{"formula": "AgRu₇", "sg": "Fm3̄m", "xc": "r²SCAN", "formation energy [eV per atom]": 0.39}
{"formula": "Na₄Li₄HfZrO₈", "sg": "P1̄", "xc": "LAK", "remark": "doubtful", "hole mass (harmonic mean over directions) [m_e]": 1.502}
{"formula": "HfMoCN", "sg": "P3m1", "xc": "r²SCAN", "density of states within about 0.2 eV of the Fermi level [states/eV per atom]": 0.357}
{"formula": "Hf₂InN", "sg": "R3̄m", "xc": "WC", "calculated band gap [eV]": 0.00}
{"formula": "Mn2IrNi3Ga2", "sg": "P-4m2", "xc": "LDA", "remark": "without LO-TO splitting", "highest zone-center phonon frequency [cm⁻¹]": 282}
{"formula": "Au₄TeO₅", "sg": "I4mm", "xc": "PBEsol", "formation energy [eV per atom]": -0.19}
{"formula": "PdNiGe2", "sg": "P21/m", "case": "at 12 GPa", "xc": "BEEF-vdW", "density of states within about 0.2 eV of the Fermi level [states/eV per atom]": 0.321}
{"formula": "Ni2GaS3", "sg": "Cm", "case": "Cm order", "xc": "PET-OMat-S (machine-learned potential)", "formation energy [eV per atom]": -0.47}
{"formula": "wurtzite ZnSe", "sg": "P6₃mc", "case": "-2.25% uniaxial strain along [1-100]", "observed": "unstrained ZnSe (zincblende, F-43m): electron mass 0.14 m_e (300 K)", "xc": "HISS", "mean electron effective mass [electron masses]": 0.15}
{"formula": "AlNbO₄", "sg": "P2₁2₁2", "case": "+0.5% biaxial strain in the (100) plane", "observed": "unstrained AlNbO4 (C2/m): static permittivity 12 (ceramic, at microwave frequency)", "xc": "PBEsol", "static dielectric constant": 48.6}
{"formula": "Sr₂IrInO₆", "sg": "C2/m", "xc": "MACE-MPA-0 (machine-learned potential)", "shear modulus (Hill average) [GPa]": 42.53, "Young's modulus (Hill average) [GPa]": 115.4, "Poisson's ratio (Hill average)": 0.357, "longitudinal speed of sound in a polycrystal [km/s]": 5.197, "transverse speed of sound in a polycrystal [km/s]": 2.453, "elastic Debye temperature [K]": 344.4}
{"formula": "Mg₂ScBiO₆", "sg": "R3", "xc": "HSEsol", "mean electron effective mass [electron masses]": 0.55}